DFT results

* pseudomorphic Ru on TiN(111) with 1 ML O in place of the next N layer: r2SCAN+rVV10 (remark: this method missed its lab check on wetting; an idealized termination) per-atom energy of deposited monolayer 1 relative to the unstrained bulk metal (negative if the film wets the substrate) 2.78 eV, ΔE_f (ML 2) per atom vs. unstrained bulk metal -0.01 eV, ΔE_f (ML 3) per atom vs. unstrained bulk metal 0.34 eV, change in surface energy on adding the first monolayer, relative to the bulk metal 5.77 J m-2, E_b per atom at 1 ML vs. free atoms (positive = bound) 3.89 eV
* epitaxial Co strained to the in-plane lattice of Cu(110): GGA-PBEsol (remark: the same calculation in r2SCAN+rVV10 missed its lab check on wetting) per-atom energy of deposited monolayer 1 relative to the unstrained bulk metal (negative if the film wets the substrate) 0.98 eV, ΔE_f (ML 2) per atom vs. unstrained bulk metal -0.15 eV, ΔE_f (ML 3) per atom vs. unstrained bulk metal 0.03 eV, change in surface energy on adding the first monolayer, relative to the bulk metal 1.76 J m-2, E_b per atom at 1 ML vs. free atoms (positive = bound) 4.83 eV, energy cost per atom of placing the first monolayer in the second layer, with the substrate's top layer above it -0.38 eV